## chi-WCo₃
GGA-PBEsol results
density of states within about 0.4 eV of the Fermi level: 0.826 states/eV per atom
spin polarisation near the Fermi level: -4.27 %
largest spin moment on one atom: 0.315 μB

## CaPdRuGe₂ [No. 119], neutral missing Ca atom (V_Ca), 25-atom cell
HSE06 hybrid DFT results
density of states within about 0.4 eV of the Fermi level: 0.309 states/eV per atom

## RuCoNi [No. 12]
GGA-PBEsol results
bulk modulus: 259 GPa

## Ni3Ag3Sn2 [R-3m], (11-20) surface, 8.7 Å film
r2SCAN meta-GGA results
density of states within about 0.2 eV of the Fermi level: 0.477 states/eV per atom

## Cu₂ZnAlSe₄ [No. 121]
r2SCAN meta-GGA results
lattice constant a: 5.514 Å
lattice constant c: 11.36 Å

## (101)-oriented LaCr₂P₂ surface [No. 139], 7.1 Å film
r2SCAN meta-GGA results
remark: doubtful
surface energy: 1.21 J/m²

## (110)-oriented TiNb₂Mo surface [No. 216], 4.5 Å film
r2SCAN meta-GGA results
work function: 4.40 eV

## Rb₂ZrCl₄Br₂ [No. 87]
r2SCAN+rVV10 results
remark: doubtful: it includes the strain energy of another functional's geometry
energy of formation: -2.23 eV per atom

## Cd5HgS5Se [Pm]
r2SCAN meta-GGA results
mean distance from Cd to its 4 nearest neighbours: 2.565 Å
mean distance from Hg to its 4 nearest neighbours: 2.599 Å

## Hf3Ti2C5 [Immm], (010) surface, 9.0 Å film
r2SCAN meta-GGA results
work function: 4.11 eV

## Mg3Cd3Se5Te [P3m1], As substituting for Se (site 5 of 5), 1 in 20
r2SCAN+D4 results
largest spin moment on one atom: 0.298 μB

## SrAg₄In₈ [No. 12], neutral antisite Ag on the In sublattice (Ag_In) (10-fold site), 26-atom cell
HSE06 hybrid DFT results
density of states within about 0.4 eV of the Fermi level: 0.276 states/eV per atom

## RhAu7 [Fm-3m], Ga substituting for Au (next to 12 Au), 1 in 28
r2SCAN meta-GGA results
substitution energy: -0.37 eV

## HfZr₃Cl₈ [No. 8]
optB88-vdW results
remark: doubtful: it includes the strain energy of another functional's geometry
energy of mixing from ZrCl2 and HfCl2 in the Fmm2 structure: -0.255 meV/atom

## CsBr (caesium bromide) [No. 194]
r2SCAN meta-GGA results
energy of formation: -2.10 eV per atom
measured: CsBr (Pm-3m): formation enthalpy = -405.8 kJ/mol (298 K)

## MgFeRh₄Al₂ [No. 123], Ga replacing Al (Ga_Al) (site 1 of 2), 1 in 8
r2SCAN meta-GGA results
density of states within about 0.4 eV of the Fermi level: 0.210 states/eV per atom
spin polarisation near the Fermi level: 3.97 %
net spin moment of the cell: 17.77 μB
largest spin moment on one atom: 3.428 μB

## (110)-oriented ScNiSn surface [No. 216], 10.8 Å film
r2SCAN meta-GGA results
surface energy: 1.37 J/m²

## HgZn5Se6 [R3], neutral Zn interstitial, 24-atom cell
DD-r2SCANH results
calculated widest gap near the Fermi level: 1.377 eV
calculated gap between filled and empty levels: 1.377 eV

## TiMoAg₃Al₃ [No. 47]
AM05 results
density of states within about 0.4 eV of the Fermi level: 0.727 states/eV per atom

## Mn5Si3-type Zr5Si3 [P63/mcm], Pd substituting for Zr (8-fold site), 1 in 20
MS-B86bl results
density of states within about 0.4 eV of the Fermi level: 0.559 states/eV per atom

## L12 TiPt3 [Pm-3m]
r2SCAN+D3(BJ) results
remark: doubtful: the average over energy may be far from the value at the Fermi level itself, and can even change the other way
density of states within about 0.4 eV of the Fermi level: 0.641 states/eV per atom

## RuPt₅Pd₄ [No. 123]
PET-OMAD-S (machine-learned potential) results
shear modulus (Hill average): 75.69 GPa
Young's modulus (Hill average): 205.8 GPa
elastic constant C11: 383.8 GPa
elastic constant C12: 154.9 GPa
elastic constant C13: 204.2 GPa
elastic constant C33: 306.5 GPa

## In₂AlN₂As [No. 44]
SevenNet-0 (machine-learned potential) results
volume: 17.8 Å³ per atom

## Co2Pt5Ni3 [C2/m], (100) surface, 8.1 Å film
r2SCAN meta-GGA results
density of states within about 0.2 eV of the Fermi level: 0.786 states/eV per atom
spin polarisation near the Fermi level: -55.66 %
largest spin moment on one atom: 2.265 μB